Computed values

Q: What does HSE06 give for Al8N2P4SbAs (Amm2) (-2.25% uniaxial strain along [001])?
A: The density of states within about 0.4 eV of the Fermi level is 0.025 states/eV per atom.

Task: estimate the BEEF-vdW result for HgInGa₄Te₈ (P4̄2m, #111).
Answer: density of states within about 0.4 eV of the Fermi level 0.380 states/eV per atom